Computed values

Within RPBE on rescaled r2SCAN geometries, osmium monosilicide (OsSi) (Pm-3m, #221) (remark: not checked against measurements) is found to have a bulk ballistic G/A along [110] (T = 300 K) of 0.481 ×10¹⁵ S/m².
near-interface V_O, amorphous Al2O3 on 1L MoS2 (site in the amorphous Al2O3 film, 4.4 Å off interface 1, CN = 3 (Al)) was studied in HSE06+D3(BJ) (remark: one site in one model; one charge is only metastable; includes a wider rearrangement of the stack; not converged with the cell's size; a lower structure may be missing; this method missed its lab check), where its +2/0 trap level above the valence band edge of amorphous Al2O3 equals 3.37 eV and its depth of the (+2/0) defect level below the conduction band edge of amorphous Al2O3 equals 2.07 eV.
An oxygen monovacancy paired with a silicon atom occupying an yttrium lattice site in bixbyite yttria (charge 0, spin 1/2, on the Y site with 6 O at a mean 2.28 Å, about C1 symmetry, nucleus: Y with 5 O at 2.17 to 2.33 Å, 3.95 Å from the atom with the most spin) was studied in PBEsol on HSE06 geometries (remark: this charge is never the stable one; the isotropic part lacks core polarization), where its isotropic part of the ⁸⁹Y hyperfine tensor equals -24.5 MHz and its ⁸⁹Y dipolar hyperfine coupling constant T (A∥ = A_iso + 2T) equals -2.40 MHz.
A Zn atom (bonded to 4 O; 3.86 Å from the defect) at an O vacancy holding two H (charge +2; as one H on metal and a hydroxyl; the missing O was bonded to 4 Zn; nearest metals Zn at 1.9 Å, Zn at 1.9 Å, Zn at 2.3 Å, Zn at 2.9 Å and Zn at 3.1 Å) in amorphous Ga-Zn oxide (Ga:Zn = 1:5) was studied in HSE06 on r2SCAN geometries (remark: such values missed their lab check; a learned potential made the glass), where its C_Q(⁶⁷Zn) equals 20.9 MHz.
a free-standing rutile (P42/mnm) TiO2(110) slab with 6 cation layers (2×1, no adsorbates, 1 Sr_Ti + 1 V_O / 38 Å², dopants in the outermost cation layer) was studied in PBEsol on r2SCAN+rVV10 geometries (remark: the same calculation in r2SCAN+rVV10 missed its lab check), where its segregation energy relative to the film centre, negative if favourable equals -1.377 eV per Sr.
Within r2SCAN meta-GGA, an O atom (bonded to 3 Ga; 1.62 Å from the defect) at an O vacancy holding two H (charge +2; as one H on metal and a hydroxyl; the missing O was bonded to 1 In and 2 Ga; nearest metals Ga at 1.8 Å, Ga at 1.9 Å, In at 2.5 Å, Ga at 3.2 Å and Ga at 3.6 Å) in amorphous In-Ga oxide (In:Ga = 1:5) (remark: not checked against measurements; a learned potential made the glass; without the cell's charged background, about 0.2 eV higher per unit of positive charge; with the core hole its sign may differ) is found to have an initial-state ΔBE(O 1s) vs. the O mean in the defect-free film of -0.09 eV and an initial-state contribution to the O 1s binding energy shift, referenced to the same atom with no defect present of 0.57 eV.
Within HSE06 on r2SCAN geometries, an O atom (of a hydroxyl; neighbours In at 2.10 Å (which has 6 O), In at 2.14 Å (5 O); H at 0.995 Å; 1.0 Å from the defect) at interstitial H (charge +1; as a hydroxyl; nearest metals Zn at 2.6 Å, In at 2.6 Å, Ga at 2.6 Å, In at 2.7 Å and Zn at 2.8 Å) in amorphous-phase InGaZnO4 (remark: such values missed their lab check; a learned potential made the glass; includes a lasting rearrangement of the glass) is found to have a C_Q(¹⁷O) of 6.45 MHz and an electric-field-gradient (EFG) asymmetry η of 0.38.
a free-standing (100) nanosheet of β-Ga2O3 (C2/m) containing 6 layers of cations (indexed on a 12.2 × 3.0 × 5.8 Å cell, 2×1 cell, bare, doped with 1 Sn for Ga and 1 N for O per 35 Å² cell, dopants in the middle layers) was studied in LDA on r2SCAN+rVV10 geometries (remark: not checked against measurements), where its solution energy (taking up rutile SnO2 and NH3 and giving off β-Ga2O3 and H2O) equals 1.784 eV per Sn and its doping-induced change in vacuum-level offset (absolute value) equals 0.16 eV.
Within transition-state theory on r2SCAN+rVV10, one adsorbed nickel atom at a step with a triangular microfacet (B type) on the (0001) surface of magnesium (remark: this method missed its lab check on barriers; the adatom is metastable, as it's lower once it enters or rearranges the surface) is found to have a k_terrace per path for hopping (T = 25 °C) of 4.7e+10 s⁻¹ and a k_terrace per path for hopping (T = 100 °C) of 1.1e+11 s⁻¹.
Ru30Al45C25 in amorphous form (generated by melt quenching) was studied in DFT (PBEsol) (remark: some light atoms bonded to each other; not fully relaxed; a learned potential made the glass), where its electronic density of states at the Fermi energy equals 0.33 states/(eV atom).
layered hexagonal phase of GaN with a dysprosium cation fraction of 4.17%, constrained to stay flat (stress-free, Ga46Dy2N48 SQS supercell, one configuration) was studied in HSE06 on r2SCAN+rVV10 geometries (remark: this method missed its lab check; 4f levels left out), where its calculated E_gap (counting any defect levels) equals 2.63 eV.
Within PBE0-D3(BJ)//ωB97X-D3(BJ), gas-phase ligand exchange between HfI4 and TiCl4 to form HfClI3 and TiCl3I (remark: not checked against measurements) is found to have a molar reaction enthalpy ΔrH at T = 298 K of -4.7 kJ/mol.